purple plague, slab cut parallel to the (311) plane, about 13 Å thick, with tin in place of the outermost aluminum by HISS+SOC -> work function φ 4.82 eV